LiCdC12 (P6/mmm), point defect Pb_{Cd}, 1/4 substitution; PBEsol; lattice constant a 4.283 Å; lattice constant c 10.28 Å; change in volume per atom -3.572 %
ZrSnS2Se2 (P2/m), 2D sheet, number of layers: 2; optB86b-vdW (remark: doubtful); density of states within about 0.2 eV of the Fermi level 0.149 states/eV per atom
W2Mo2S5Se3 (Cm); rev-vdW-DF2; volume 18.9 Å³/atom
δ-HfN(1 1 0) slab, 11.3 Å thin film; rVV10; work function 4.08 eV [measured: HfN (Fm-3m): work function = 3.7 eV]
Be3ZnSTeSe2 (Cm); LDA; calculated band gap 1.71 eV
Al2Si2O7(0 0 1) slab (C2/c), 8.8 Å thin film; PBEsol; ionization potential 6.95 eV
CdHg3Te4 (P-43m); PBE+D3; volume 35.6 Å³/atom
cubic GaN(1 1 0) slab, 9.5 Å thin film; HSE06@PBE; calculated band gap 2.83 eV [measured: bulk GaN (zincblende, F-43m): band gap = 3.23 eV (direct, modulated photoreflectance)]